Calculated properties

| Crystal | Space group | Theory | Result | measured |
|---|---|---|---|---|
| Mg4ZnSe5 | I-4 | r²SCAN+rVV10 | density 3.66 g/cm³; energy above competing phases 27 meV/atom; cohesive energy 3.56 eV/atom | - |
| Cu4Bi5S10 | #12 | DFT (PBEsol) | density 6.73 g/cm³; states at Fermi level 0.36 per eV per atom | density 6.39 g/cm³ (single crystal, X-ray density, X-ray diffraction) |
| Sn2CdMgP4 | #82 | r2SCAN meta-GGA | density 4.09 g/cm³; energy above competing phases -1 meV/atom; cohesive energy 3.15 eV/atom | - |
| Sc10As3Te3 | #189 | r2SCAN meta-GGA | density 5.22 g/cm³; energy above competing phases 109 meV/atom; cohesive energy 4.53 eV/atom; states at Fermi level 0.49 per eV per atom | - |
| Ni3Fe2(SeO3)6·2H2O | #2 | r²SCAN+U | density 4.23 g/cm³; energy above competing phases -7 meV/atom | - |
| Sc3SbTe2 | #166 | r²SCAN+rVV10 | density 5.60 g/cm³; energy above competing phases 1 meV/atom; cohesive energy 4.72 eV/atom; states at Fermi level 0.50 per eV per atom | - |
| Cu3BaO4 | #65 | r²SCAN+U | density 5.44 g/cm³; energy above competing phases 9 meV/atom | - |
| Ti2MnS6 | #164 | r2SCAN meta-GGA | density 3.18 g/cm³; energy above competing phases 1 meV/atom; cohesive energy 4.61 eV/atom | - |